Q: What does PBE give for the (100) surface of Y2Si3N4O3 (space group P-421m) (7.6 Å film)?
A: The average nearest-neighbor distance ⟨d_NN⟩ is 1.738 Å, the height difference between the highest and lowest nuclei in the film is 6.401 Å and the minimum interatomic distance is 1.586 Å.

Q: What does PBEsol give for a (11-20)-oriented In5Sb4Bi surface (space group R3m) (4.6 Å film)?
A: The average nearest-neighbor distance ⟨d_NN⟩ is 2.798 Å, the height difference between the highest and lowest nuclei in the film is 3.218 Å and the minimum interatomic distance is 2.785 Å.

Q: What does PBEsol give for the (100) surface of VMnSi4 (space group C2/m) (11.3 Å film) (remark: doubtful)?
A: The average nearest-neighbor distance ⟨d_NN⟩ is 2.421 Å, the height difference between the highest and lowest nuclei in the film is 10.19 Å and the minimum interatomic distance is 2.323 Å.

Task: estimate the PBE result for a (110)-oriented rutile-type iridium(IV) oxide surface (12.8 Å film).
Answer: average nearest-neighbor distance ⟨d_NN⟩ 1.971 Å, height difference between the highest and lowest nuclei in the film 12.06 Å and minimum interatomic distance 1.946 Å

Q: What does PBE give for a (001)-oriented metallic silver surface (10.4 Å film)?
A: The average nearest-neighbor distance ⟨d_NN⟩ is 2.906 Å, the height difference between the highest and lowest nuclei in the film is 8.213 Å and the minimum interatomic distance is 2.900 Å.

Q: What does PBEsol give for the (111) surface of fluorite-type CoSi2 (space group Fm-3m) (15.3 Å film)?
A: The average nearest-neighbor distance ⟨d_NN⟩ is 2.288 Å, the height difference between the highest and lowest nuclei in the film is 13.59 Å and the minimum interatomic distance is 2.267 Å.

Q: What does PBE+D3(BJ) give for a two-dimensional structure of ZrSSe (space group R3m) (3 layers)?
A: The average nearest-neighbor distance ⟨d_NN⟩ is 2.613 Å, the distance between the outermost atomic planes is 15.60 Å and the average spacing between neighboring layers is 6.170 Å.

Q: What does PBE+D3(BJ) give for a two-dimensional structure of YLuCl6 (space group C2) (2 layers)?
A: The average nearest-neighbor distance ⟨d_NN⟩ is 2.602 Å, the distance between the outermost atomic planes is 8.959 Å and the average spacing between neighboring layers is 5.996 Å.

Q: What does PBE give for a (110)-oriented beta-nickel monoaluminide surface (12.3 Å film)?
A: The average nearest-neighbor distance ⟨d_NN⟩ is 2.474 Å, the height difference between the highest and lowest nuclei in the film is 10.39 Å and the minimum interatomic distance is 2.420 Å.

Task: estimate the PBEsol result for a (001)-oriented WAl12 surface (space group Im-3) (3.8 Å film).
Answer: average nearest-neighbor distance ⟨d_NN⟩ 2.671 Å, height difference between the highest and lowest nuclei in the film 2.716 Å and minimum interatomic distance 2.661 Å

Q: What does PBE+D3(BJ) give for a sheet of TiCrI6 (space group R3) (3 layers)?
A: The average nearest-neighbor distance ⟨d_NN⟩ is 2.741 Å, the distance between the outermost atomic planes is 16.20 Å and the average spacing between neighboring layers is 6.510 Å.

Task: estimate the LDA result for a (11-20)-oriented Sr2CaF6 surface (space group P-3m1) (3.9 Å film).
Answer: average nearest-neighbor distance ⟨d_NN⟩ 2.263 Å, height difference between the highest and lowest nuclei in the film 2.103 Å and minimum interatomic distance 2.193 Å

Task: estimate the PBE+D3(BJ) result for a two-dimensional structure of MoSSe (space group P-3m1) (3 layers).
Answer: average nearest-neighbor distance ⟨d_NN⟩ 2.446 Å, distance between the outermost atomic planes 15.71 Å and average spacing between neighboring layers 6.231 Å

Q: What does PBEsol give for the (100) surface of rutile MgF2 (space group P42/mnm) (6.9 Å film)?
A: The average nearest-neighbor distance ⟨d_NN⟩ is 1.939 Å, the height difference between the highest and lowest nuclei in the film is 6.580 Å and the minimum interatomic distance is 1.905 Å.

Q: What does r²SCAN+D3(BJ) give for a two-dimensional structure of Ti2Te2P (space group R-3m) (3 layers)?
A: The average nearest-neighbor distance ⟨d_NN⟩ is 2.592 Å, the distance between the outermost atomic planes is 25.60 Å and the average spacing between neighboring layers is 9.662 Å.

Task: estimate the PBEsol result for a (001)-oriented B20 cobalt monogermanide surface (6.9 Å film).
Answer: average nearest-neighbor distance ⟨d_NN⟩ 2.335 Å, height difference between the highest and lowest nuclei in the film 5.439 Å and minimum interatomic distance 2.299 Å

Task: estimate the PBEsol result for a (11-20)-oriented Mg4InSb surface (space group R-3m) (7.1 Å film).
Answer: average nearest-neighbor distance ⟨d_NN⟩ 2.884 Å, height difference between the highest and lowest nuclei in the film 5.103 Å and minimum interatomic distance 2.827 Å

Q: What does PBE give for a (100)-oriented Y2Sc3N5 surface (space group C2/m) (14.3 Å film)?
A: The average nearest-neighbor distance ⟨d_NN⟩ is 2.163 Å, the height difference between the highest and lowest nuclei in the film is 12.97 Å and the minimum interatomic distance is 1.962 Å.

Q: What does PBE give for a (11-20)-oriented ordered Zr0.5Ti0.5Ge surface (space group P-6m2) (4.0 Å film)?
A: The average nearest-neighbor distance ⟨d_NN⟩ is 2.636 Å, the height difference between the highest and lowest nuclei in the film is 2.697 Å and the minimum interatomic distance is 2.608 Å.

Task: estimate the PBEsol result for the (100) surface of rutile VO2 (space group P42/mnm) (4.6 Å film).
Answer: average nearest-neighbor distance ⟨d_NN⟩ 1.790 Å, height difference between the highest and lowest nuclei in the film 4.144 Å and minimum interatomic distance 1.787 Å

Task: estimate the PBEsol result for a (111)-oriented palladium ditelluride surface (space group Pa-3) (7.6 Å film).
Answer: average nearest-neighbor distance ⟨d_NN⟩ 2.635 Å, height difference between the highest and lowest nuclei in the film 6.217 Å and minimum interatomic distance 2.600 Å

Task: estimate the PBE result for a (0001)-oriented surface of low quartz (silicon(IV) oxide) (7.4 Å film).
Answer: average nearest-neighbor distance ⟨d_NN⟩ 1.601 Å, height difference between the highest and lowest nuclei in the film 6.688 Å and minimum interatomic distance 1.532 Å

Task: estimate the r²SCAN result for the (100) surface of Al5P4As (space group Imm2) (3.9 Å film).
Answer: average nearest-neighbor distance ⟨d_NN⟩ 2.293 Å, height difference between the highest and lowest nuclei in the film 2.689 Å and minimum interatomic distance 2.279 Å

Task: estimate the PBEsol result for the (110) surface of CrSi2 (space group I4/mmm) (6.5 Å film) (remark: doubtful).
Answer: average nearest-neighbor distance ⟨d_NN⟩ 2.413 Å, height difference between the highest and lowest nuclei in the film 4.362 Å and minimum interatomic distance 2.384 Å

Task: estimate the PBE result for a (100)-oriented TiVO4 surface (space group P-42_1m) (6.9 Å film).
Answer: average nearest-neighbor distance ⟨d_NN⟩ 1.836 Å, height difference between the highest and lowest nuclei in the film 6.542 Å and minimum interatomic distance 1.750 Å

Task: estimate the PBEsol result for a (11-20)-oriented caesium nickel chloride surface (space group P6_3/mmc) (14.2 Å film).
Answer: average nearest-neighbor distance ⟨d_NN⟩ 2.567 Å, height difference between the highest and lowest nuclei in the film 13.66 Å and minimum interatomic distance 2.311 Å

Task: estimate the PBEsol result for the (100) surface of Na3VO4 (space group I-42m) (7.5 Å film).
Answer: average nearest-neighbor distance ⟨d_NN⟩ 1.887 Å, height difference between the highest and lowest nuclei in the film 6.974 Å and minimum interatomic distance 1.689 Å

Q: What does PBE give for a (001)-oriented surface of cuprostibite (dicopper antimonide) (18.4 Å film)?
A: The average nearest-neighbor distance ⟨d_NN⟩ is 2.610 Å, the height difference between the highest and lowest nuclei in the film is 16.15 Å and the minimum interatomic distance is 2.533 Å.

Task: estimate the PBE result for a (11-20)-oriented ordered Mg0.5Zn0.5Se surface (space group P3m1) (8.3 Å film).
Answer: average nearest-neighbor distance ⟨d_NN⟩ 2.465 Å, height difference between the highest and lowest nuclei in the film 6.725 Å and minimum interatomic distance 2.397 Å

Task: estimate the PBEsol result for a (101)-oriented PtCuAl4 surface (space group P4/mmm) (13.4 Å film).
Answer: average nearest-neighbor distance ⟨d_NN⟩ 2.484 Å, height difference between the highest and lowest nuclei in the film 11.34 Å and minimum interatomic distance 2.445 Å

Task: estimate the PBE+D3(BJ) result for a two-dimensional structure of WSSe (space group P-3m1) (1 layer).
Answer: average nearest-neighbor distance ⟨d_NN⟩ 2.456 Å, distance between the outermost atomic planes 3.264 Å and a 3.222 Å

Task: estimate the r²SCAN result for a (101)-oriented CuAl2-type Zr2Ni surface (4.0 Å film).
Answer: average nearest-neighbor distance ⟨d_NN⟩ 2.498 Å, height difference between the highest and lowest nuclei in the film 2.469 Å and minimum interatomic distance 2.420 Å